Q: What does DFT (PBEsol) give for monoclinic Mg2SnHg3Se3Te3 (Cm) (fixed Mg2ZnHg3Se3Te3 cell) (remark: without LO-TO splitting)?
A: The highest optical phonon frequency at Γ is 306 1/cm.

Q: What does DFT (LDA) give for tetragonal AlZr3Ti2 (P4/mmm)?
A: The cell volume per atom is 18.8 Å³ per atom.

Q: What does evGW@r2SCAN give for orthorhombic HgZnSe2 (Pmn2_1)?
A: The calculated direct band gap is 0.634 eV.

Q: What does vdW-DF-cx give for rhombohedral VNbCN (R-3m)?
A: The density of states within about 0.2 eV of the Fermi energy is 0.449 states/eV per atom.

Q: What does HSE12s give for tetragonal Zr8Sn3Ge (I4mm)?
A: The calculated band gap is 0.00 eV.

Q: What does TM give for trigonal Sn5Si2C (P3m1)?
A: The density of states within about 0.2 eV of the Fermi energy is 0.285 states/eV per atom.

Q: What does DFT (r2SCAN) give for tetragonal TiCu2Sn (I4/mmm) (fixed TiPd2Sn cell)?
A: The in-plane ρλ product is 12.56 10⁻¹⁶ Ω m² and the ρλ along the c-axis is 11.00 10⁻¹⁶ Ω m².

Q: What does rVV10 give for Sn2PtS3Se3 (Cm)?
A: The cell volume per atom is 23.7 Å³ per atom.

Q: What does DFT (r2SCAN) give for w-BN (P63mc) (+1.12% shear strain between [1-100] and [11-20])?
A: The average nearest-neighbor distance is 1.555 Å, the min. N–1NN distance is 1.555 Å and the longest N bond length in the first coordination shell is 1.576 Å.

Q: What does r2SCAN+rVV10 give for orthorhombic ScGeSe3 (Cmc2_1) (ε_biax = +1% in the (010) plane)?
A: The wavenumber of the lowest-lying optical phonon at the Brillouin zone centre (negative if imaginary) is 20.13 1/cm.

Task: estimate the HISS result for tetragonal La6CuAuGa4 (I4/mmm).
Answer: density of states within about 0.4 eV of the Fermi energy 0.614 states/eV per atom and highest Γ-point phonon frequency of the simulation cell 157.5 1/cm

Task: estimate the HSE06@PBE result for CuAu-ordered GaAlN2 (under 8 GPa).
Answer: calculated direct band gap 4.520 eV